formula & system & functional & remark & result \\
\hline
a Ga vacancy near the interface of pseudomorphic Al0.5Ga0.5N on GaN(0001) & 4.1 Å into the Al0.5Ga0.5N from interface 1, the Ga face, (0001), of GaN against Al0.5Ga0.5N, at a site bonded to 4 N & HSE06 & one site in one model; this method missed its lab check & isotropic 14N hyperfine parameter at the most spin-polarized atom in charge state -2 31.8 MHz \\
O vacancy whose neighbors include 2 N in place of 2 O, near the interface of a-SiO2 on a-InGaZnO4 & a-SiO2 side of interface 1, d = 0.3 Å & HSE06 & one site in one model; the defect moves or rebonds away from this site; this method missed its lab check & isotropic 14N hyperfine parameter at the most spin-polarized atom in charge state +1 33.5 MHz \\
an O vacancy with 2 N in place of 2 O beside it near the interface of monoclinic HfO2(001) on amorphous SiO2 & 0.2 Å into the monoclinic HfO2 from interface 1 & HSE06 & one site in one model; involves a charge at which two N have bonded as N2 or its anion; the defect moves or rebonds away from this site; this method missed its lab check & isotropic 14N hyperfine parameter at the most spin-polarized atom in charge state +5 22.3 MHz \\
V_O–N pair near the Al2SiO5/GaN(0001) heterointerface & 0.8 Å into amorphous Al2SiO5 from interface 1 (Ga face, (0001), of GaN) & HSE06 & one site in one model; this method missed its lab check & isotropic 14N hyperfine parameter at the most spin-polarized atom in charge state +2 43.6 MHz \\